{"formula": "Pb2CdSeTe2", "sg": "P-3m1, #164", "xc": "DFT (PBE)", "remark": "doubtful: the gap is so narrow that the bands may be inverted", "electron effective mass [m_e]": 0.19}
{"formula": "AuCu3Sn4", "sg": "P2/m, #10", "case": "+1.6% isotropic strain within the (001) plane", "xc": "DFT (PBE)", "longest distance from Au to its first shell of neighbours [Å]": 2.870, "strain normal to the (001) plane [%]": -1.896}
{"formula": "In3BP4", "sg": "P-43m", "xc": "PET-OMat-S (machine-learned potential)", "shear modulus (Hill average) [GPa]": 39.47, "Young's modulus (Hill average) [GPa]": 100.5, "elastic constant C11 [GPa]": 111.1, "elastic constant C12 [GPa]": 55.28, "elastic constant C44 [GPa]": 49.80, "Poisson's ratio (Hill average)": 0.273}
{"formula": "Mg2CdZnS4", "sg": "Pm, #6", "case": "+0.75% isotropic strain within the (010) plane", "xc": "DFT (PBEsol)", "volume [Å³/atom]": 22}
{"formula": "CuPt-ordered In2PAs", "xc": "DFT (PBE)", "volume [Å³/atom]": 28}
{"formula": "GaS", "case": "sheet, -0.5% uniaxial strain in its plane, at right angles to a shortest lattice vector", "xc": "PET-MAD-S 1.6 (machine-learned potential)", "remark": "without LO-TO splitting", "highest zone-center phonon [cm-1]": 369}
{"formula": "AgIn", "sg": "P-6m2, #187", "xc": "DFT (PBEsol)", "density [g/cm³]": 9.298, "mean distance to the nearest neighbour [Å]": 2.928, "lattice constant a [Å]": 3.170, "lattice constant c [Å]": 4.570, "mean distance from the In site to its 12 nearest neighbours [Å]": 3.049}
{"formula": "ScSr2VO6", "sg": "P4/mmm", "xc": "DFT (PBEsol)", "density of states within about 0.2 eV of the Fermi level [states/eV per atom]": 0.111}
{"formula": "B6N5Sb", "sg": "Amm2, #38", "xc": "GFN1-xTB (tight binding)", "volume [Å³/atom]": 10}
{"formula": "GeBiSbS4", "case": "ultrathin sheet, uniaxially strained in-plane by +4%, normal to a shortest lattice vector, remaining dimensions unchanged", "xc": "rev-vdW-DF2", "theoretical band gap [eV]": 0.0}
{"formula": "arsenic pentafluoride", "sg": "I4/m, #87", "xc": "PBE+D3(BJ)", "lattice constant c [Å]": 3.856, "density [g/cm³]": 3.429, "mean distance to the nearest neighbour [Å]": 1.761, "shortest distance from As to its first shell of neighbours [Å]": 1.728, "longest distance from As to its first shell of neighbours [Å]": 1.928}
{"formula": "NbWS2Te2", "case": "sheet", "xc": "rVV10", "density of states within about 0.2 eV of the Fermi level [states/eV per atom]": 0.685}
{"formula": "Ni4AgCuSn2", "sg": "R-3m", "xc": "LDA (VWN)", "density of states within about 0.2 eV of the Fermi level [states/eV per atom]": 0.521}
{"formula": "Sc3C2F", "sg": "P-3m1, #164", "xc": "DFT (r2SCAN)", "volume [Å³/atom]": 13}
{"formula": "rutile TiO2", "sg": "P42/mnm", "xc": "GFN1-xTB (tight binding)", "energy relative to the Pbcn structure [meV/atom]": 38.65}
{"formula": "LaIr3", "sg": "R-3m", "case": "at 12 GPa", "xc": "SevenNet-0 (machine-learned potential)", "volume [Å³/atom]": 18}
{"formula": "Sb2O2BrI", "sg": "P4mm", "xc": "PBE+D3", "bulk modulus [GPa]": 40}
{"formula": "MgCoF4", "sg": "Cmmm, #65", "xc": "DFT (PBE)", "remark": "doubtful: it includes the strain energy of another functional's geometry", "formation energy [eV/atom]": -2.6}
{"formula": "rubidium iodide", "sg": "P63/mmc, #194", "case": "1 GPa, relaxed from P63/mmc", "xc": "DFT (PBEsol)", "bulk modulus [GPa]": 16, "experiment": "RbI (Fm-3m) at ambient pressure: bulk modulus = 10.6 GPa (300 K)"}
{"formula": "Fe2CoPt3Ni2", "sg": "Pmmm, #47", "xc": "DFT (PBEsol)", "volume [Å³/atom]": 13}
{"formula": "CdZnF4", "sg": "Cmmm", "case": "at 6 GPa", "xc": "GW (G₀W₀@PBE)", "theoretical band gap [eV]": 6.2}
{"formula": "NbSiC2", "sg": "P3m1, #156", "case": "under biaxial strain of -2.4% in the (0001) plane, other dimensions fixed", "xc": "DFT (PBE)", "mean distance to the nearest neighbour [Å]": 1.945, "shortest distance from C to its first shell of neighbours [Å]": 1.889, "longest distance from C to its first shell of neighbours [Å]": 2.060}
{"formula": "Au5Sb", "sg": "R32", "case": "-1.6% biaxial strain in the (0001) plane", "xc": "DFT (PBEsol)", "lattice constant a [Å]": 5.102, "lattice constant c [Å]": 14.35, "density [g/cm³]": 17.04, "mean distance to the nearest neighbour [Å]": 2.900, "strain normal to the (0001) plane [%]": 2.390}
{"formula": "ScCu2GaO4", "sg": "P312, #149", "case": "+3% isotropic strain within the (0001) plane", "xc": "DFT (PBEsol)", "strain normal to the (0001) plane [%]": -1.556}